- ZrMo₅ intermetallic in P4/mmm: PET-OMat-S (machine-learned potential) B0 207 GPa
- Ni2CuGa in I-4m2: DFT-r2SCAN resistivity ρ at 300 K 6.7 micro-ohm cm
- ordered MgSe₀.₅Te₀.₅ in I-42d, at p = 6 GPa: DFT-r2SCAN lowest Γ-point phonon frequency excluding acoustic modes (imaginary reported as negative) 50.27 cm-1, directionally averaged lattice thermal conductivity κL at 300 K 4.578 W/m-K, phonon thermal conductivity perpendicular to the c-axis at 300 K 4.666 W/m-K, c-axis κ_lat at 300 K 4.401 W/m-K, κl,avg (300 K, no isotope scattering) 4.697 W/m-K
- TlPF₄ in C2: DFT-r2SCAN static εr 14.8
- magnesium lutetium nitride (MgLu₃N) in Pm-3m: PBEsol+SOC average volume per atom 20.5 Å^3/atom
- ordered In₂S₀.₅Se₀.₅ in C2/m, (001) plane strained biaxially by +2%: DFT-HSE06 density of electronic states g(E) within roughly 0.2 eV on either side of the Fermi level 0.247 states/eV per atom, strain-induced change in total energy 2.024 meV atom⁻¹, avg. in-plane stress (+ = tension) 0.583 GPa
- lanthanum yttrium vanadium oxide (LaYV₂O₈) in I-4m2, at p = 6 GPa: DFT-HSE06 calculated Eg^dir 4.684 eV
- BaCd₂ intermetallic in P6/mmm: PET-OMat-S (machine-learned potential) (remark: doubtful: it relaxed to a cell whose proportions differ from the given one's by over 8%; without LO-TO splitting) ω_max(Γ) 108 cm-1
- rubidium palladium fluoride (Rb₂PdF₆) in P-3m1, with the lattice vectors of K₂PdF₆: DFT-r2SCAN calculated Eg^dir 2.735 eV
- Ga₄NP₂As in I-42m, under +3.6% shear between [110] and [001]: DFT-HSE06 (remark: without LO-TO splitting) ω_max(Γ) 560 cm-1
- magnesium zinc cadmium telluride (MgZnCd₂Te₄) in Cm, (010) plane strained biaxially by +1.5%: DFT-PBEsol (remark: without LO-TO splitting) ω_max(Γ) 252 cm-1
- ZnCdGeO₄ in Imma, with the lattice vectors of CdZnSnO₄: DFT-HSE06 calculated Eg^dir 1.884 eV